{"formula": "Mo(110), with half a layer of O in threefold hollows (2×1)", "case": "surface Mo atom (bonded to O and 10 Mo, and to 2 C of the adsorbate; 1.0 Å below the adsorbate-free surface's top heavy atom) beside intact adsorbed (benzene)(1,3-cyclohexadiene)ruthenium, coverage 0.89 per nm²", "xc": "r²SCAN ΔSCF on r²SCAN+rVV10 geometries", "remark": "its lab check passed, but had no case like this; partly dissociated, with a bond stretched by over 18%; at best metastable, as a reacted form is lower", "BE(Mo 3d5/2) relative to the Fermi edge with single-line experimental calibration [eV]": 227.99, "Mo 3d5/2 binding energy shift relative to the substrate peak [eV]": 0.10, "initial-state component of the Mo 3d5/2 binding energy shift with respect to the substrate line [eV]": 0.19, "core-hole screening contribution to the Mo 3d5/2 BE shift relative to the substrate signal [eV]": -0.09}